Be4Te3O [P-43m] by DFT-PBEsol -> polycrystalline longitudinal elastic wave velocity vl 5.173 km s⁻¹, speed of sound (shear waves, polycrystal) 2.986 km s⁻¹, θD from the mean sound velocity 381.9 K
GaAl5P3As3 [Pmm2] by DFT-PBEsol -> polycrystalline longitudinal elastic wave velocity vl 6.397 km s⁻¹, speed of sound (shear waves, polycrystal) 3.599 km s⁻¹, θD from the mean sound velocity 428.0 K
half-Heusler NbIrGe [F-43m] by PET-OMAD-S (machine-learned potential) -> polycrystalline longitudinal elastic wave velocity vl 4.967 km s⁻¹, speed of sound (shear waves, polycrystal) 2.204 km s⁻¹, θD from the mean sound velocity 284.1 K
ScAgGa [Imm2, orthorhombic] by DFT-PBEsol -> polycrystalline longitudinal elastic wave velocity vl 4.833 km s⁻¹, speed of sound (shear waves, polycrystal) 2.658 km s⁻¹, θD from the mean sound velocity 336.7 K